First-principles data

| crystal | space group | theory | optical absorption coefficient for vertical transitions at a wavelength of 589 nm [per μm] | ideal solar conversion efficiency of a 0.5 micron thick PV cell without phonon-assisted absorption [%] |
|---|---|---|---|---|
| Ca$_{2}$(O$_{2}$)F$_{5}$ | Cmmm, No. 65 | r2SCAN shifted to the HSE06 gap | 19 | 22.3 |